First-principles data

* Au<sub>3</sub>In in Pmmn: r²SCAN net magnetization 0.00 μB/atom